Simulation summary

NbReO6 in P21/m by DFT-r2SCAN -> crystal density 5.35 g cm⁻³, signed distance to the hull of all other phases (positive above) 0 meV atom⁻¹, cohesion energy 6.06 eV per atom
Cs3AgTe2 in R-3c by DFT-r2SCAN -> crystal density 3.93 g cm⁻³, cohesion energy 2.58 eV per atom
Gd4Mg3Co2 in P2/m by DFT-r2SCAN -> crystal density 6.11 g cm⁻³, signed distance to the hull of all other phases (positive above) 12 meV atom⁻¹, cohesion energy 3.49 eV per atom, total density of states (TDOS) at EF 0.72 per eV per atom
BiPtSe in R3m by r2SCAN+D4 -> crystal density 10.23 g cm⁻³, signed distance to the hull of all other phases (positive above) 121 meV atom⁻¹, total density of states (TDOS) at EF 0.40 per eV per atom